{"formula": "amorphous InGaZnO4 (cooled at 3 K/ps)", "case": "O atom (bonded to 2 In and 1 Ga; 2.03 Å from the defect) at interstitial H (charge +1; as a hydroxyl; nearest metals Ga at 2.3 Å, Ga at 2.4 Å, In at 2.6 Å, Ga at 3.0 Å and Ga at 3.0 Å)", "xc": "HSE06 on r2SCAN geometries", "remark": "such values missed their lab check; a learned potential made the glass", "¹⁷O quadrupole coupling C_Q (eQV_zz/h) [MHz]": 4.48}